Computed values

We ran PBEsol on orthorhombic HInO2 [Pmn2_1] (-3.6% biaxial strain in (001), no Poisson relaxation) and found that its electron effective mass is 0.25 electron masses.

We ran PBE on tetragonal BaTiO3 [P4mm] (+1% uniaxial strain along [100], other dimensions held) and found that its electron effective mass is 0.67 electron masses. As measured, unstrained BaTiO3 (P4mm) has an electron mass of 6.5 m_e.

When orthorhombic Ga3P2N [Cmc2_1] is calculated with LDA, the electron effective mass is 0.35 electron masses.

When rhombohedral ordered In0.4Al0.6As [R3m] is calculated with PBE, the electron effective mass is 0.07 electron masses.

When tetragonal Cu4HfS4 (copper hafnium sulfide) [I-42m] is calculated with PBE, the electron effective mass is 0.34 electron masses.

When cubic Ca3ZnO4 (calcium zinc oxide) [Pm-3m] is calculated with SCAN, the electron effective mass is 0.23 electron masses.

We ran r2SCAN on Ba2YInSe5 [Cmc21] (+4.5% biaxial strain in the (001) plane, other dimensions held) and found that its electron effective mass is 0.26 electron masses.

We ran WC on cubic K2Sn2O3 (under biaxial strain of +1.6% in the (111) plane) (remark: doubtful) and found that its electron effective mass is 0.73 electron masses.

When monoclinic HfMoO5 (hafnium molybdenum oxide) [Pm] (+1.5% biaxial strain in (001), no Poisson relaxation) is calculated with PBEsol (remark: doubtful), the electron effective mass is 1.25 electron masses.

We ran PBE on monoclinic Zr2As3PS12 [Pm] and found that its electron effective mass is 0.84 electron masses.

When a 2D sheet of ZrTiSeS3O2 (+1% equibiaxial in-plane strain) is calculated with PBEsol (remark: doubtful), the electron effective mass is 0.57 electron masses.

We ran r2SCAN on 14H-silicon carbide (uniaxial [1-100] strain of -1.6%) and found that its electron effective mass is 0.46 electron masses. In experiments on unstrained SiC (phase not stated), the electron mass is 0.6 m_e.